Computed values

DFT-r2SCAN run on LiAmCl4 in I41/a finished: electron mass (in the ab plane) = 18 m_e, electron mass (along c) = 26 m_e
DFT-r2SCAN run on BaWN3 in P2 finished: electron mass (at 18° from the normal to the bc plane) = 0.28 m_e, electron mass (at 18° from c) = 0.89 m_e, electron mass (along b) = 3.8 m_e
DFT-r2SCAN run on Be3WN4 in Pmn21 finished: electron mass (along b) = 1.1 m_e, electron mass (along c) = 1.5 m_e, electron mass (along a) = 2.1 m_e
r²SCAN+U run on K3UI2Br6 in C2/m finished: electron mass (at 19° from [10−1]) = 15 m_e
DFT-r2SCAN run on Y2Ti2O5S2 in I4/mmm finished: electron mass (in the ab plane) = 0.62 m_e
r²SCAN+rVV10 run on Cs6AgBr5 in C2/m finished: electron mass (along b) = 1.4 m_e, electron mass (at 7° from [101]) = 1.4 m_e, electron mass (at 7° from [10−1]) = 1.8 m_e
r²SCAN+U run on RbCeMnO4 in Imma finished: electron mass (along b) = 5.1 m_e, electron mass (along c) = 6.5 m_e, electron mass (along a) = 16 m_e
r²SCAN+rVV10 run on Y2SiBr2 in P-3m1 finished: electron mass (in the ab plane) = 0.21 m_e, electron mass (along c) = 1.2 m_e
DFT-r2SCAN run on Ba3Hf2ZrO9 in P-3m1 finished: electron mass (in the ab plane) = 0.54 m_e, electron mass (along c) = 0.55 m_e
DFT-r2SCAN run on ZnInON in Pmc21 finished: electron mass (along a) = 0.064 m_e, electron mass (along b) = 0.070 m_e, electron mass (along c) = 0.084 m_e
DFT-r2SCAN run on CuMgO2 in P21/m finished: electron mass (along b) = 0.85 m_e
DFT-r2SCAN run on CaPO3 in P21/c finished: electron mass (at 8° from the normal to the ab plane) = 1.1 m_e, electron mass (along b) = 1.2 m_e, electron mass (at 8° from a) = 1.7 m_e
DFT-r2SCAN run on CaSb2H2F14 in P21/c finished: electron mass (at 10° from c) = 0.91 m_e, electron mass (along b) = 0.99 m_e, electron mass (at 10° from the normal to the bc plane) = 1.0 m_e
DFT-r2SCAN run on Sr2CuRh3O8 in Cm finished: electron mass (along b) = 8.2 m_e, electron mass (at 16° from the normal to the ab plane) = 14 m_e
DFT-r2SCAN run on Tl2Rh2SnS6 in P-31m finished: electron mass (in the ab plane) = 0.39 m_e, electron mass (along c) = 0.31 m_e
r²SCAN+rVV10 run on C24H31KN4O16 in P-1 finished: electron mass (at 18° from [11−1]) = 13 m_e, electron mass (at 16° from [1−11]) = 26 m_e